First-principles data

At the HSE06 hybrid DFT level, Zn3CuK4F12 (Im-3m, cubic) shows a computed band gap of 4.09 eV.